BaSrZr2O6 (Amm2), +4.5% biaxial strain in the (001) plane, other dimensions held by GGA-PBEsol → average distance from each atom to its closest neighbor 2.244 Å, minimum first-shell distance around Zr 2.094 Å, longest Zr–X distance (X = first-shell neighbor) 2.205 Å
Ti2ZrHfSi4 (Pm), (010) biaxial strain, ε∥ = +3%, ε⊥ = 0 by GGA-PBEsol → average distance from each atom to its closest neighbor 2.561 Å, minimum first-shell distance around Zr 2.732 Å, longest Zr–X distance (X = first-shell neighbor) 2.991 Å